Calculated properties

When the decomposition of chemisorbed or physisorbed HfI2 to surface-bound HfI and I on Hf/N-terminated HfN(100) is calculated with optB88-vdW//rev-vdW-DF2 (remark: the same calculation in rev-vdW-DF2 missed its lab check; the saddle has no imaginary mode on a rigid slab), the activation energy (Ea) relative to the adsorbed reactant state is 0.78 eV.
We ran rev-vdW-DF2 on adsorbed SiH3N(CH3)2 splitting into adsorbed N(CH3)2 and adsorbed SiH3 on the Si-terminated (111) facet of CoSi2, precovered with 1.8 PF3 nm⁻² (slab cell with a surface area of 1.12 nm²) (remark: this method missed its lab check on clean surfaces' barriers; a lower path may have been missed) and found that its activation energy (Ea) relative to the adsorbed reactant state is 0.38 eV.
When the reaction SiI2CH3* → CH3* + SiI2* on Si/Ti-terminated C54-TiSi2(131) (axes a < b < c) is calculated with rev-vdW-DF2 (remark: this method missed its lab check; only an estimate, as no saddle converged), the activation energy (Ea) relative to the adsorbed reactant state is 1.44 eV.
When dissociation of adsorbed Mo(acac)3 into Mo(CH3C(O)CC(CH3)O)(acac)2* and H* over Mo(110) at a precoverage of 9.1 H atoms per nm² (1.75 nm² cell, acac: acetylacetonate) is calculated with r²SCAN+rVV10//rev-vdW-DF2 (remark: the same calculation in rev-vdW-DF2 missed its lab check on clean surfaces' barriers), the activation energy (Ea) relative to the adsorbed reactant state is 0.65 eV, the transition-state energy relative to the gas-phase reactant is -5.05 eV and the change in apparent activation energy relative to the clean surface, both measured from the gas phase is 1.36 eV.
When the reaction Si3H8* → SiH3SiHSiH3* + H* on Si-terminated MnP-type RhSi(011) (axes b < a < c) precovered with 4.4 CH2CHCH2 per nm² (slab cell with a surface area of 1.58 nm²) is calculated with r²SCAN+rVV10//rev-vdW-DF2 (remark: the same calculation in rev-vdW-DF2 missed its lab check on clean surfaces' barriers; the saddle has no imaginary mode on a rigid slab; the barrier may be too low, as DFT didn't follow the whole path), the activation energy (Ea) relative to the adsorbed reactant state is 1.27 eV and the transition-state energy relative to the gas-phase reactant is 0.79 eV.
We ran RPBE//rev-vdW-DF2 on CH3Br* → CH3* + Br* on Si-terminated HfSi(210) (b < c < a) and found that its activation energy (Ea) relative to the adsorbed reactant state is 0.80 eV and its transition-state energy relative to the gas-phase reactant is 0.49 eV.
When the decomposition of *CHCC to *CH and *C2 over ScSi(010) terminated by both Sc and Si (lattice constants c < a < b) is calculated with r²SCAN+rVV10//rev-vdW-DF2 (remark: the same calculation in rev-vdW-DF2 missed its lab check), the activation energy (Ea) relative to the adsorbed reactant state is 1.41 eV.
We ran r²SCAN+rVV10//rev-vdW-DF2 on SiBr4* dissociation to SiBr3* + Br* over Si-precovered, Si-terminated Mo3Si(110) (11.8 adatoms/nm²) (slab cell with a surface area of 1.35 nm²) (remark: the same calculation in rev-vdW-DF2 missed its lab check on clean surfaces' barriers; the saddle is mainly another motion than the bond's breaking) and found that its activation energy (Ea) relative to the adsorbed reactant state is 0.47 eV and its transition-state energy relative to the gas-phase reactant is -0.11 eV.
We ran optB88-vdW//rev-vdW-DF2 on Cl loss from adsorbed Al(CH3)2Cl to give Al(CH3)2* and Cl* on the Al/Ir termination of IrAl(110) after preadsorption of 9.8 F atoms nm⁻² (slab cell with a surface area of 1.02 nm²) (remark: the same calculation in rev-vdW-DF2 missed its lab check on clean surfaces' barriers; the surface itself rearranges; the layer rearranges into a higher form than its reference, and a lower one may exist; an adsorbed state may be short-lived; it may split as it lands; the layer has a lower arrangement that the search missed; the saddle has no imaginary mode on a rigid slab; the search may have missed a lower arrangement of the layer; may include a further rebuilding of the surface) and found that its activation energy (Ea) relative to the adsorbed reactant state is 0.04 eV.
When CH3CH(CH3)NH* → CH3CH(CH3)N* + H* on the Al-terminated Ni2Al3(10-11) surface is calculated with optB88-vdW//rev-vdW-DF2 (remark: the same calculation in rev-vdW-DF2 missed its lab check), the activation energy (Ea) relative to the adsorbed reactant state is 1.51 eV.
We ran RPBE//rev-vdW-DF2 on the reaction Al(C2H5)I2* → AlI2* + C2H5* on Al-terminated D023-ZrAl3(110) (remark: the saddle has no imaginary mode on a rigid slab) and found that its activation energy (Ea) relative to the adsorbed reactant state is 0.29 eV and its transition-state energy relative to the gas-phase reactant is -0.82 eV.
We ran optB88-vdW//rev-vdW-DF2 on the decomposition of chemisorbed or physisorbed SiH2Cl to surface-bound SiHCl and H on Si/Ti-terminated Ti5Si3(0001) (remark: the same calculation in rev-vdW-DF2 missed its lab check; the program warned about an electronic state) and found that its activation energy (Ea) relative to the adsorbed reactant state is 0.37 eV.
We ran r²SCAN+rVV10//rev-vdW-DF2 on H transfer from adsorbed CH3CH(CH3)OH to the surface, leaving adsorbed CH3C(CH3)OH, on Ru(0001) already bearing 1.9 MeCp ligands per square nanometer (slab cell with a surface area of 1.59 nm²) (remark: the same calculation in rev-vdW-DF2 missed its lab check on clean surfaces' barriers) and found that its activation energy (Ea) relative to the adsorbed reactant state is 0.92 eV.
We ran r²SCAN+rVV10//rev-vdW-DF2 on the reaction SiH2Cl2* → SiH2Cl* + Cl* on Co/Si-terminated CoSi(100) precovered with 1.9 (EtCp) per nm² (1.56 nm² cell) (remark: the same calculation in rev-vdW-DF2 missed its lab check on clean surfaces' barriers; it may split as it lands; the barrier may be too high, as the path starts above the reactants' lowest state; the slab's lower magnetic state isn't used) and found that its activation energy (Ea) relative to the adsorbed reactant state is 0.73 eV.
We ran optB88-vdW//rev-vdW-DF2 on MoBr2* dissociation to MoBr* and Br* on Mo/Si-terminated t-MoSi2(110) (remark: the same calculation in rev-vdW-DF2 missed its lab check) and found that its activation energy (Ea) relative to the adsorbed reactant state is 1.06 eV.
We ran r²SCAN+rVV10//rev-vdW-DF2 on the reaction Al(N(CH3)2)Cl* → AlCl* + N(CH3)2* on Al/Cu-terminated η2-CuAl(001) (axes b < c < a) (remark: the same calculation in rev-vdW-DF2 missed its lab check) and found that its activation energy (Ea) relative to the adsorbed reactant state is 1.59 eV.
When the dissociation of adsorbed Zn(C2H5)(dmap) into adsorbed Zn(C2H5) and adsorbed dmap on Ni(111) (dmap: 1-dimethylamino-2-propoxide) is calculated with optB88-vdW//rev-vdW-DF2 (remark: the same calculation in rev-vdW-DF2 missed its lab check), the activation energy (Ea) relative to the adsorbed reactant state is 0.21 eV and the transition-state energy relative to the gas-phase reactant is -2.24 eV.
We ran rev-vdW-DF2 on the reaction ScCp2Cl* → Sc(cyclo[CCHCHCHCH])CpCl* + H* on Al/Sc-terminated Al3Sc(111) precovered with 10.3 Sc per nm² (slab cell with a surface area of 2.03 nm²) (remark: this method missed its lab check on clean surfaces' barriers; the program warned about an electronic state; an adsorbed state may be short-lived; it may split as it lands; the surface itself rearranges) and found that its activation energy (Ea) relative to the adsorbed reactant state is 0.13 eV.
We ran optB88-vdW//rev-vdW-DF2 on the conversion of Ir(acac)(CO)2* to co-adsorbed Ir(acac)(CO)* and CO* on Ir(211) covered beforehand with 6.6 CH3 per nm² (1.82 nm² cell, acac: acetylacetonate) (remark: the same calculation in rev-vdW-DF2 missed its lab check on clean surfaces' barriers) and found that its activation energy (Ea) relative to the adsorbed reactant state is 0.08 eV, its transition-state energy relative to the gas-phase reactant is -1.38 eV and its change in apparent activation energy relative to the clean surface, both measured from the gas phase is 2.86 eV.
We ran optB88-vdW//rev-vdW-DF2 on AlClI3* → AlClI2* + I* on Al/Cu-terminated θ-CuAl2(101) (remark: the same calculation in rev-vdW-DF2 missed its lab check) and found that its activation energy (Ea) relative to the adsorbed reactant state is 0.34 eV.
We ran RPBE//rev-vdW-DF2 on the reaction SiH2I2* → SiH2I* + I* on Ni/Si-terminated NiSi(111) precovered with 8.6 CO per nm² (1.16 nm² cell) (remark: the surface itself rearranges; it may split as it lands; the layer rearranges into a higher form than its reference, and a lower one may exist; the reactant is unbound in this method, so this means little) and found that its activation energy (Ea) relative to the adsorbed reactant state is 2.70 eV.
We ran optB88-vdW//rev-vdW-DF2 on the reaction SiH2Cl2* → SiHCl2* + H* on Si-terminated tetragonal WSi2(112) precovered with 4.0 N(CH3)2 per nm² (1.24 nm² cell) (remark: the same calculation in rev-vdW-DF2 missed its lab check on clean surfaces' barriers; the barrier may be too high, as the path starts above the reactants' lowest state) and found that its activation energy (Ea) relative to the adsorbed reactant state is 1.00 eV, its activation energy of the reverse reaction from the separately adsorbed products is 1.58 eV and its transition-state energy relative to the gas-phase reactant is 0.54 eV.
When the reaction CH3CCHCCH3* → CH3CCHCCH2* + H* on Al-terminated NiAl(100) is calculated with RPBE//rev-vdW-DF2, the activation energy (Ea) relative to the adsorbed reactant state is 1.31 eV.
We ran optB88-vdW//rev-vdW-DF2 on the reaction TaH(NH3)Cp2* → TaHCp2* + NH3* on N-terminated ε-TaN(10-11) (remark: the same calculation in rev-vdW-DF2 missed its lab check; an adsorbate's ring lies on the surface, and has nearly left its metal; the barrier may be far too high, as the path may not begin at the reactant's lowest pose) and found that its activation energy (Ea) relative to the adsorbed reactant state is 0.65 eV.
When bond scission in Al(CH3)3* to give Al(CH3)2* and CH3* on the RhAl(110) slab terminated by Al and Rh and precovered with rhodium at 15.8 atoms/nm² (slab cell with a surface area of 1.01 nm²) is calculated with optB88-vdW//rev-vdW-DF2 (remark: the same calculation in rev-vdW-DF2 missed its lab check on clean surfaces' barriers; a bond is so stretched that an adsorbate may be little more than its pieces; an adsorbed state may be short-lived; it may split as it lands; only an estimate, as no saddle converged; further bonds break past the saddle), the activation energy (Ea) relative to the adsorbed reactant state is 0.08 eV.
When the reaction SiBrI3* → SiI3* + Br* on Si-terminated ZrSi2(021) (axes c < a < b) is calculated with optB88-vdW//rev-vdW-DF2 (remark: the same calculation in rev-vdW-DF2 missed its lab check; an adsorbed state has a lower form, perhaps behind a barrier; the surface itself rearranges; only an estimate, as no saddle converged), the activation energy (Ea) relative to the adsorbed reactant state is 0.14 eV.
We ran RPBE//rev-vdW-DF2 on SiCl4* scission to SiCl3* + Cl* over Ni-terminated δ-phase Ni2Si (100) (lattice axes b < a < c) carrying 3.8 preadsorbed SiCl per nm² (slab cell with a surface area of 1.05 nm²) (remark: the saddle is mainly another motion than the bond's breaking; the reactant is unbound in this method, so this means little) and found that its activation energy (Ea) relative to the adsorbed reactant state is 0.66 eV.
When the decomposition of chemisorbed or physisorbed HCHO to surface-bound CH2 and O on Al/Ru-terminated RuAl(110) is calculated with optB88-vdW//rev-vdW-DF2 (remark: the same calculation in rev-vdW-DF2 missed its lab check), the activation energy (Ea) relative to the adsorbed reactant state is 0.66 eV and the transition-state energy relative to the gas-phase reactant is -0.97 eV.
We ran RPBE//rev-vdW-DF2 on TaF5* dissociation to TaF4* + F* on the (110) face of Al-terminated Al3Ta carrying 2.9 C2H5 per nm² (slab cell with a surface area of 1.4 nm²) and found that its activation energy (Ea) relative to the adsorbed reactant state is 0.03 eV, its activation energy of the reverse reaction from the separately adsorbed products is 0.23 eV, its transition-state energy relative to the gas-phase reactant is -0.62 eV and its change in apparent activation energy relative to the clean surface, both measured from the gas phase is 0.19 eV.
When CHCHCH(a) → C2H2(a) + CH(a) on the cobalt (0001) surface is calculated with optB88-vdW//rev-vdW-DF2 (remark: the same calculation in rev-vdW-DF2 missed its lab check; the saddle has no imaginary mode on a rigid slab; DFT didn't follow the whole path), the activation energy (Ea) relative to the adsorbed reactant state is 0.70 eV.
When H2O2(ads) → 2 OH(ads) on Rh(111) with 11.9 preadsorbed O atoms per nm² (slab cell with a surface area of 1.01 nm²) is calculated with r²SCAN+rVV10//rev-vdW-DF2 (remark: the same calculation in rev-vdW-DF2 missed its lab check on clean surfaces' barriers; the energy of spin polarization is rev-vdW-DF2's; the slab's lower magnetic state isn't used), the activation energy (Ea) relative to the adsorbed reactant state is 0.60 eV and the activation energy of the reverse reaction from the separately adsorbed products is 1.99 eV.
We ran RPBE//rev-vdW-DF2 on the reaction TiCpCl3* → TiCl3* + (Cp)* on Al-terminated Al3Ti(110) precovered with 5.0 C2H5 per nm² (slab cell with a surface area of 1.4 nm²) (remark: the program warned about an electronic state; the layer rearranges into a higher form than its reference, and a lower one may exist; a lower path, on which other bonds change too, may exist; the reactant is unbound in this method, so this means little) and found that its activation energy (Ea) relative to the adsorbed reactant state is 4.88 eV.